Simulation summary

aqueous [Pt(SO4)(H2O)3], square planar, singlet, ligand bound by 1 sulfuryl O; ligand, in any protonation state: sulfate by B3LYP-D4/C-PCM with 12 explicit outer waters -> mean bond length from Pt to the ligand's sulfuryl O 2.031 Å, mean Pt–O(water) bond distance 2.048 Å, number of H-bonds donated to outer-shell waters 5, H-bond count with outer waters (solute as acceptor) 6